Simulation summary

formula  symmetry  case  method  remark  result  experiment
Hf4 N5 Zr1(010) surface  Immm  6.8 Å thin film  GGA-PBEsol  doubtful: it includes the strain energy of another functional's geometry  surface energy 1.8 J/m²  -
B2 Fe1 Ni1(010) surface  P2_1/m  6.0 Å thin film  GGA-PBEsol  doubtful  work function 5.3 eV  -
rock-salt SnSb(001) surface  -  15.5 Å thin film  GGA-PBE  -  work function 4.2 eV  -
Fe1 Ni1  C2  Co atom occupying a Fe lattice site (Co_Fe) (site 2 of 3), 16.7% Co-doped  r²SCAN  -  density of states within about 0.4 eV of the Fermi level 0.700 states/eV per atom; spin polarisation near the Fermi level -61.89 %; net spin moment of the cell 20.25 μB; largest spin moment on one atom 3.009 μB  -
Pt1 S4 Sn1  P2/m  -  PET-MAD-S 1.6+D3(BJ) (machine-learned potential)  -  bulk modulus 46 GPa  -
Mo4 Ta1(0001) surface  R-3m  18.2 Å thin film  GGA-PBEsol  -  density of states within about 0.2 eV of the Fermi level 0.680 states/eV per atom  -
B11 ZrAg  P4/nmm  -  r²SCAN  -  energy of formation -0.1 eV per atom  -
AuCuSn2  P-3m1  (10-10) surface, 7.3 Å film  GGA-PBEsol  -  mean distance to the nearest neighbour 2.628 Å; distance between the film's outermost nuclei 5.612 Å; shortest distance between two atoms 2.611 Å  -
Bi2 S1 Se1 Te1  R3m  nanosheet, 1-layer-thick film  HSE06@PBE  doubtful  ionization potential 6.3 eV  -
wurtzite CdO(10-10) surface  -  15.7 Å thin film  LDA  -  electron affinity 5.8 eV  -
orthorhombic PtSi  -  -  PW91  -  density of states within about 0.4 eV of the Fermi level 0.245 states/eV per atom  -
Ni3 Ru1 Si8  Pm-3m  -  GGA-PBE  -  volume 14 Å³ per atom  -
La6GaAs  P4/mmm  Si substituting for As, 1 in 4  GGA-PBE  -  substitution energy 1.0 eV  -
alpha-quartz SiO2  P3_121  -  HSE06+D3(BJ)  -  computed band gap 7.7 eV  band gap = 9.0 eV (quartz, approximate)
RuIrZnSn  P4mm  -  PET-MAD-S 1.6 (machine-learned potential)  -  bulk modulus 192 GPa  -
wurtzite ZnSe  P63mc  (10-10) surface, 6.9 Å film  HSE06@PBE  -  electron affinity 3.5 eV  ZnSe (F-43m): electron affinity = 4.1 eV
rock-salt InN(110) surface  -  11.5 Å thin film  r²SCAN  -  density of states within about 0.2 eV of the Fermi level 0.127 states/eV per atom  -
Ta2PdS6  C2/m  sheet, 1 layer  GGA-PBE  doubtful: it includes the strain energy of another functional's geometry  energy of formation -0.9 eV per atom  -
Ga1 In2 P3(010) surface  Imm2  6.1 Å thin film  HSE06@PBE  -  ionization potential 5.4 eV  -
CdMgCl4  C2/m  -  PBE+D3(BJ)  -  volume 24 Å³ per atom  -
WO3  P21/c  N substituting for O (site 2 of 3), 8.33% N  optB86b-vdW  -  net spin moment of the cell 0.998 μB; largest spin moment on one atom 0.475 μB  -
Ag3 P1 S4(100) surface  Pmn2_1  11.3 Å thin film  r²SCAN  -  electron affinity 3.6 eV  -
chalcopyrite AgAlSe2  -  Sn atom occupying an Al lattice site (Sn_Al), on 1 of 8 sublattice sites  GGA-PBE  doubtful  net spin moment of the cell 0.100 μB; largest spin moment on one atom 0.015 μB  -
tetragonal LaOCl  P4/nmm  (101) surface, 14.2 Å film  GGA-PBE  -  surface energy 0.7 J/m²  -
Zn2SSe  R3m  -  r²SCAN  -  computed widest gap near the Fermi level 1.995 eV; computed gap between filled and empty levels 1.995 eV  -
Hf2 P2 S1(11-20) surface  P-3m1  5.6 Å thin film  GGA-PBEsol  -  work function 4.1 eV  -
NaAgAu2F8  I422  -  LDA  doubtful: it includes the strain energy of another functional's geometry  energy of formation -1.5 eV per atom  -
In1 O3 Sc1(11-20) surface  R3c  5.4 Å thin film  GGA-PBEsol  -  ionization potential 6.6 eV  -
TaB  Cmcm  (001) surface, 6.3 Å film  GGA-PBEsol  -  mean distance to the nearest neighbour 2.054 Å; distance between the film's outermost nuclei 4.578 Å; shortest distance between two atoms 1.793 Å  -
Pb1 S2 Ta1(11-20) surface  P6_3/mmc  6.6 Å thin film  GGA-PBE  doubtful: it includes the strain energy of another functional's geometry  surface energy 1.0 J/m²  -
Cd1 Mg4 O5  Immm  -  GGA-PBE  doubtful: it includes the strain energy of another functional's geometry  energy of formation -2.3 eV per atom  -
GaAs  R-3m  (0001) surface, 13.3 Å film  rSCAN  -  surface energy 1.3 J/m²  GaAs (zinc-blende, F-43m): surface energy = 0.86 J/m² ((110) face)